Simulation summary

* orthorhombic PtPdGeSi (Pmn2₁): SevenNet-l3i5 (machine-learned potential) lowest optical phonon at the zone centre (negative if imaginary) 34.22 cm⁻¹
* tetragonal NbWCr₂N₂ (niobium tungsten chromium nitride) (P4/nmm): MACE-MPA-0 (machine-learned potential) lowest optical phonon at the zone centre (negative if imaginary) 40.53 cm⁻¹